- PrCu3ScTc3O12 in P2/c: r2SCAN+U+rVV10 mass density 6.64 g/cm^3, E_hull (compound itself excluded from the hull) -22 meV per atom
- FeGeTe3 in C2/m: r2SCAN+rVV10 mass density 6.09 g/cm^3, E_hull (compound itself excluded from the hull) 139 meV per atom, cohesive energy E_c 3.25 eV atom⁻¹, DOS at the Fermi level 0.39 per eV per atom
- YGa₄ intermetallic in Pnma, spin polarisation off: r2SCAN meta-GGA mass density 5.83 g/cm^3, cohesive energy E_c 3.53 eV atom⁻¹, DOS at the Fermi level 0.282 per eV per atom
- strontium copper oxide (Sr₂CuO₃) in Immm: r2SCAN meta-GGA mass density 5.48 g/cm^3, E_hull (compound itself excluded from the hull) -32 meV per atom, cohesive energy E_c 4.99 eV atom⁻¹
- titanium manganese carbide (Ti₅Mn₃C) in P4/mmm: r2SCAN meta-GGA mass density 5.69 g/cm^3, E_hull (compound itself excluded from the hull) 24 meV per atom, cohesive energy E_c 4.83 eV atom⁻¹, DOS at the Fermi level 0.69 per eV per atom
- cotunnite HfO2 in Pnma: r2SCAN+rVV10 mass density 11.87 g/cm^3, cohesive energy E_c 7.90 eV atom⁻¹ [experiment: HfO2 (monoclinic, P21/c): cohesive energy 7.6959 eV per atom (0 K); HfO2 (phase not stated): density 10.01 g/cm³]
- tantalum carbide (Ta₄C₃) in R3̄m: r2SCAN meta-GGA mass density 14.69 g/cm^3, E_hull (compound itself excluded from the hull) 17 meV per atom, cohesive energy E_c 8.51 eV atom⁻¹, DOS at the Fermi level 0.31 per eV per atom
- Hf2NbFe in P4/nmm: r2SCAN meta-GGA mass density 11.73 g/cm^3, cohesive energy E_c 5.96 eV atom⁻¹, DOS at the Fermi level 0.941 per eV per atom
- Y2InGe2 in P4/mbm: r2SCAN meta-GGA mass density 6.38 g/cm^3, E_hull (compound itself excluded from the hull) -2 meV per atom, cohesive energy E_c 4.49 eV atom⁻¹, DOS at the Fermi level 0.45 per eV per atom
- magnesium manganese ruthenium nitride (Mg₂MnRuN₄) in P1̄: r2SCAN meta-GGA mass density 5.76 g/cm^3, E_hull (compound itself excluded from the hull) 52 meV per atom, cohesive energy E_c 4.58 eV atom⁻¹, DOS at the Fermi level 0.11 per eV per atom
- Mg₄BAsSe₄ in P6₃mc: r2SCAN+rVV10 mass density 4.32 g/cm^3, E_hull (compound itself excluded from the hull) 205 meV per atom, cohesive energy E_c 3.74 eV atom⁻¹
- LiMgSc3V2N6 in R3m: r2SCAN meta-GGA mass density 4.40 g/cm^3, E_hull (compound itself excluded from the hull) 120 meV per atom, cohesive energy E_c 5.61 eV atom⁻¹, DOS at the Fermi level 0.12 per eV per atom